DFT results

trigonal Pb2CdS2Se (P3m1) by DFT (LDA) → direction-averaged hole mass mh (harmonic mean) 0.317 m₀
orthorhombic KCuS (Pnma) by rev-vdW-DF2 (remark: doubtful: it includes the strain energy of another functional's geometry) → E_form -0.80 eV per atom